| crystal | symmetry | case | functional | result |
|---|---|---|---|---|
| InSbSe3 | - | sheet | PBEsol | lattice parameter a 3.988 Å; ⟨dNN⟩ 2.755 Å; thickness between the outermost atoms 6.526 Å |
| PbZnS2 | R-3m | - | PBEsol | formation energy per atom -0.50 eV/atom |